Computed values

## zircon-type hafnium silicate, Hf vacancy defect, charge -3, spin 1/2, about Cs symmetry, nucleus: O with 1 Si at 1.69 Å and 1 Hf at 2.35 Å, with the most spin
HSE06 results
remark: this charge is never the stable one
¹⁷O HFC principal value Aii (lowest in magnitude): 89.6 MHz
principal component of A(¹⁷O) with the second-largest magnitude: 92.9 MHz
largest-magnitude principal value of the ¹⁷O hyperfine tensor: -299 MHz
core-polarization contribution to the ¹⁷O isotropic hyperfine coupling constant: 110 MHz

## sapphire (alumina), substitutional As on the Al site, charge +1, spin 1/2, about C3 symmetry, nucleus: O with 3 Al at 1.89 to 2.02 Å and 1 As at 2.00 Å, 2.0 Å from the atom with the most spin, mean of 3 alike
HSE06 results
remark: this charge is never the stable one
¹⁷O HFC principal value Aii (lowest in magnitude): -30.2 MHz
principal component of A(¹⁷O) with the second-largest magnitude: -30.3 MHz
largest-magnitude principal value of the ¹⁷O hyperfine tensor: -72.8 MHz
core-polarization contribution to the ¹⁷O isotropic hyperfine coupling constant: 11.0 MHz